When AgAuBi8 in C222 is calculated with r²SCAN, the enthalpy of formation is 0.11 eV per atom.
We ran HSE on Al₂In₃P₃Sb₂ in Imm2, orthorhombic (-0.5% uniaxial strain along [100]) and found that its calculated band-gap energy is 1.17 eV.
When CoFe₃Hf₄ in P4/mmm, tetragonal is calculated with HSE12s, the density of states within about 0.2 eV of the Fermi energy is 0.390 states/eV per atom, the degree of spin polarisation around EF is 17.49 % and the maximum spin magnetic moment on a single atom is 2.921 μB.
We ran vdW-DF-C09 on AlCrZr₄N₂ in P-6m2, hexagonal (remark: doubtful) and found that its density of states within about 0.2 eV of the Fermi energy is 1.242 states/eV per atom.
We ran rev-vdW-DF2 on xenon in Fm-3m, cubic (at 4 GPa) and found that its V/N is 41.4 A^3/atom.
When SnGd in Pm-3m, cubic (on the lattice of LaSn) is calculated with HSE, the net magnetization is 3.71 μB/atom.
When In₂CaAs₂ in P6₃/mmc, hexagonal is calculated with optPBE-vdW, the calculated band-gap energy is 0.00 eV.
We ran AM05 on GaCo₃Mg₂ in R-3m, rhombohedral (remark: doubtful: it includes the strain energy of another functional's geometry) and found that its enthalpy of formation is -0.11 eV per atom.
When tantalum monophosphide in I4₁md, tetragonal (+1.6% uniaxial strain along [110]) is calculated with OFR2, the V/N is 15.8 A^3/atom.
When TiPtCoCu in Pmmm is calculated with mBEEF (remark: doubtful: it includes the strain energy of another functional's geometry), the enthalpy of formation is -0.52 eV per atom.
When SnZnTi₆ in P4/mmm, tetragonal (-2% uniaxial strain along [001]) is calculated with r²SCAN, the density of states within about 0.4 eV of the Fermi energy is 1.223 states/eV per atom, the strain energy is 1.967 meV per atom and the stress along the uniaxial loading direction (positive for tension) is -1.405 GPa.
When C4H8N2O2Se in P-1 is calculated with HSE06+D3, the calculated band-gap energy is 3.40 eV.
When Ni₂Mo₃Nb₄ in P-3m1, trigonal is calculated with r2SCAN+SOC, the density of states within about 0.2 eV of the Fermi energy is 1.060 states/eV per atom.
We ran HSE on AlGa₃Zr₄ in Pmm2, orthorhombic and found that its density of states within about 0.2 eV of the Fermi energy is 0.485 states/eV per atom, its G_Hill is 74.01 GPa, its VRH-averaged elastic modulus E is 184.1 GPa, its Poisson's ratio (Voigt–Reuss–Hill average) is 0.244, its polycrystalline P-wave velocity is 5.829 km s⁻¹ and its transverse elastic wave velocity in the polycrystal is 3.392 km s⁻¹.
When In₂TlCsCl₄ in P2/m, monoclinic (on the lattice of RbTlIn2Cl4) is calculated with PET-OMat-S (machine-learned potential), the bulk modulus is 20 GPa.
We ran PET-MAD-S 1.6 (machine-learned potential) on LaBiS in P4/nmm and found that its maximum zone-centre phonon frequency ω_max of the modelled cell is 220.0 cm^-1.
We ran GGA-PBEsol on Pt₂MnHf in P4/mmm, tetragonal and found that its bulk modulus is 220 GPa.
We ran PET-OMAD-S+D3(BJ) (machine-learned potential) on monoclinic tetrabromomethane in C2/c, monoclinic (remark: without LO-TO splitting) and found that its maximum zone-center phonon frequency (no LO-TO splitting) is 652 cm^-1.
We ran GGA-PBEsol on AgLuS₂ in I4₁md, tetragonal and found that its hole eff. mass (directional harmonic avg.) is 0.537 m0.
When C₄H₁₂P₁₀S₈ in P-1, triclinic (at 2 GPa) is calculated with rev-vdW-DF2, the calculated minimum vertical band gap is 0.816 eV.
We ran mTASK on LaHfPO6 in P312 (on the lattice of LaHfSbO6) (remark: doubtful: the run may have ended in a false, metastable or unconverged electronic or spin state) and found that its CBM effective mass is 1.69 m0.
We ran GGA-PBEsol on Pd₂TiZrSi₄ in Pm, monoclinic (-0.75% biaxial strain in the (001) plane) and found that its density of states within about 0.2 eV of the Fermi energy is 0.421 states/eV per atom, its strain energy is 1.011 meV per atom and its avg. in-plane stress (+ = tension) is -1.393 GPa.
We ran HSE on NbZr₅C₅ in C2/m, monoclinic (-0.75% uniaxial strain along [001]) and found that its calculated band-gap energy is 0.00 eV.
When Pt5GaAs in P4/mmm (+3% shear strain between [100] and [001]) is calculated with PET-OMat-S (machine-learned potential), the strain energy is 2.864 meV per atom and the stress in shear is 1.886 GPa.